First-principles data

- Ge3Pb3C2 (R3m): LDA formation enthalpy 0.6 eV per atom
- monoclinic RbK2TlBr4 (No. 10): WC formation enthalpy -1.6 eV per atom
- tetragonal LiSr2BiO (No. 123): r²SCAN formation enthalpy -1.7 eV per atom
- HfTaSe2Te2 (P2/m): r2SCAN+D3(BJ) formation enthalpy -0.9 eV per atom
- trigonal Sn2Te3 (No. 164): optB88-vdW (remark: doubtful: it includes the strain energy of another functional's geometry) formation enthalpy -0.2 eV per atom
- monoclinic NaInSTe (No. 9): HSE06 formation enthalpy -0.9 eV per atom
- WP (P-6m2): r2SCAN-L formation enthalpy -0.4 eV per atom
- monoclinic Sc2GaN3 (No. 12): BEEF-vdW formation enthalpy -1.2 eV per atom
- monoclinic OsTlOCl4 (No. 12): r²SCAN (remark: doubtful: it includes the strain energy of another functional's geometry) formation enthalpy -0.9 eV per atom
- trigonal GeSn2 (No. 156): r²SCAN formation enthalpy 0.1 eV per atom
- monoclinic Sc2BN3 (No. 12): HSE06 formation enthalpy -1.1 eV per atom
- tetragonal ScCu2NiB (No. 123): LDA (remark: doubtful: it includes the strain energy of another functional's geometry) formation enthalpy -0.2 eV per atom
- hexagonal ZrNbAl (No. 194): HSE06 formation enthalpy -0.4 eV per atom
- tetragonal BaPtZnGa2 (No. 119): GGA-PBEsol formation enthalpy -0.5 eV per atom
- MgNbSb (P4/nmm): GGA-PBEsol formation enthalpy -0.3 eV per atom
- tetragonal RbCuS (No. 139): HSE06 (remark: doubtful: it includes the strain energy of another functional's geometry) formation enthalpy -0.9 eV per atom
- tetragonal RbAlSe2 (No. 140): GGA-PBEsol formation enthalpy -1.1 eV per atom
- tetragonal Rb3AuI2 (No. 139): HSE06 formation enthalpy -1.2 eV per atom
- monoclinic CsRbIn2I6 (No. 8): GGA-PBEsol formation enthalpy -1.1 eV per atom
- orthorhombic Mg2Zn3S5 (No. 44): r²SCAN formation enthalpy -1.3 eV per atom
- cubic PtCoSi (No. 216): SCAN formation enthalpy -0.6 eV per atom
- tetragonal Y2GaAlC (No. 123): PET-OMat-S (machine-learned potential) formation enthalpy -0.5 eV per atom
- MgYPt2Al2 (P-3m1): r2SCAN+rVV10 formation enthalpy -1.0 eV per atom
- rhombohedral IrAuCu2 (No. 160): PET-OMat-S (machine-learned potential) formation enthalpy 0.1 eV per atom
- hexagonal TaTi3C2N2 (No. 187): GGA-PBEsol formation enthalpy -1.2 eV per atom
- ZnHg3S4 (I-42m): r²SCAN formation enthalpy -0.4 eV per atom
- monoclinic TaSb4 (No. 15): r²SCAN formation enthalpy 0.1 eV per atom
- monoclinic InGaS2Te (No. 9): PET-MAD-S 1.6 (machine-learned potential) formation enthalpy -0.7 eV per atom
- tetragonal Y4ZrAl5 (No. 123): LDA (remark: doubtful: it includes the strain energy of another functional's geometry) formation enthalpy -0.4 eV per atom
- monoclinic Zn3Cd2S2Te3 (No. 8): PET-MAD-S 1.6 (machine-learned potential) formation enthalpy -0.7 eV per atom
- tetragonal Hf3Zn2Ga (No. 123): LAK formation enthalpy -0.2 eV per atom
- trigonal LiScSeTe (No. 156): r2SCAN+rVV10 (remark: doubtful: it includes the strain energy of another functional's geometry) formation enthalpy -1.6 eV per atom